Calculated properties

1. Ag1 Ba2 C1 Ir1 (space group #123): LDA density of states N(E) averaged over approximately E_F ± 0.4 eV 0.446 states/eV per atom